According to r²SCAN, chlorine incorporated on the selenium sublattice (next to 4 Zn) in orthorhombic CdZn3Se2Te2 [Pmm2] (1 out of 8) has an energy of substitution of 1.23 eV. According to HSE06, cubic MgPtCuIn [F-43m] (remark: doubtful: it includes the strain energy of another functional's geometry) has an E_form of -0.54 eV/atom. At the r²SCAN+D3(BJ)+SOC level, hafnium incorporated on the barium sublattice in tetragonal BaLaTi2O5 [P4/mmm] (1 out of 4) shows a N(E) within ~0.4 eV of EF of 0.477 states/eV per atom. At the HSEsol level, the (11-20) surface of HfTiN [P3m1] (15.5 Å film) shows a theoretical band gap of 0.00 eV. According to r²SCAN+SOC, Cd4SnS3Te2 [R3m] (remark: doubtful: it includes the strain energy of another functional's geometry) has an E_form of -0.50 eV/atom. According to HSE06, the (110) surface of Zr4WZn3 [P4/mmm] (11.8 Å film) has a theoretical band gap of 0.00 eV. At the vdW-DF-cx level, nickel incorporated on the cobalt sublattice in monoclinic La3Co2Sn7 [P2/m] (1 out of 4) shows a N(E) within ~0.4 eV of EF of 0.597 states/eV per atom. According to PBEsol+U, the (110) surface of Sc2CrF8 [C2/m] (10.2 Å film) (remark: doubtful: it includes the strain energy of another functional's geometry) has a surface energy γ of 0.64 J/m2. According to r²SCAN+D3(BJ), rhombohedral Pd2AgSn4 (10-11) [R-3m] (3.7 Å thick layer) has a workfunction of 4.35 eV. At the r²SCAN level, monoclinic Sr2HfBiO6 [C2/m] (remark: doubtful: the average over energy may be far from the value at the Fermi level itself, and can even change the other way) shows a N(E) within ~0.4 eV of EF of 0.207 states/eV per atom. At the HSE06 level, hexagonal GdPtP (11-20) [P-6m2] (8.2 Å thick layer) shows a workfunction of 3.82 eV. At the r²SCAN+SOC level, a neutral titanium-on-niobium antisite (8-fold site) in orthorhombic Ti4Nb3Pd [Pmmm] (32-atom supercell, elemental reference states) (remark: doubtful: it includes the strain energy of another functional's geometry) shows an energy of formation of -0.13 eV. According to WC, hexagonal Cu6InSn [P-6m2] has a N(E) within ~0.4 eV of EF of 0.286 states/eV per atom. At the HSE06 level, a neutral hafnium vacancy in monoclinic Ba2HfSe4 [P21/m] (28-atom supercell, elemental reference states) (remark: doubtful: it includes the strain energy of another functional's geometry) shows an energy of formation of 5.77 eV. According to LDA, manganese incorporated on the indium sublattice (site 2 of 2) in triclinic diindium pentatelluride [P1] (1 out of 8) has a total magnetic moment per cell of 4 μ_B and a highest spin magnetic moment among all atomic sites of 4.253 μ_B. At the r²SCAN level, tetragonal Ti4MoIr3 (100) [I4/mmm] (8.8 Å thick layer) shows a workfunction of 4.59 eV. At the r²SCAN+D3(BJ) level, orthorhombic YTa7Se4 [Imm2] (far configuration) shows a N(E) within ~0.4 eV of EF of 0.437 states/eV per atom and a pairwise interaction energy ΔE_int (positive = repulsive) of -2.943 eV. At the N12 level, a neutral barium self-interstitial in trigonal BaGaAl [P3m1] (54-atom supercell, elemental reference states) (remark: doubtful: it includes the strain energy of another functional's geometry) shows an energy of formation of 1.08 eV. At the PBEsol level, tin incorporated on the phosphorus sublattice (next to 1 La, 2 Sc and 3 Y) in monoclinic LaY2ScP4 [P2/m] (1 out of 16) shows an energy of substitution of 2.44 eV. According to r²SCAN, the (10-10) surface of MgZrSb2 [P-3m1] (10.6 Å film) has a mean nearest-neighbour (NN) spacing of 2.892 Å, a separation of the film's two opposite outermost atomic planes of 9.596 Å and a shortest interatomic distance of 2.824 Å. According to PET-OMat-S (machine-learned potential), hexagonal Cr3N (11-20) [P6322] (9.2 Å thick layer) has a surface energy γ of 2.67 J/m2. At the GAM level, arsenic incorporated on the tellurium sublattice (site 3 of 8) in trigonal Cd7ZnTe8 [P3m1] (1 out of 24) (remark: doubtful) shows a theoretical largest energy gap near the Fermi level of 0.599 eV. At the SevenNet-l3i5 (machine-learned potential) level, cubic Sc3ZnO [Pm-3m] shows a volume per atom of 16.8 Å³ per atom. According to rev-vdW-DF2, orthorhombic USSe [Pnma] has a N(E) within ~0.4 eV of EF of 1.855 states/eV per atom, a spin polarization ratio near the Fermi energy of 91.87 % and a highest spin magnetic moment among all atomic sites of 1.997 μ_B.